Simulation summary

| formula | space group | functional | speed of sound (shear waves, polycrystal) [km s⁻¹] | θ_D from the mean sound velocity [K] |
|---|---|---|---|---|
| MgAs3P | Pc | PET-OMat-S (machine-learned potential) | 2.599 | 302.0 |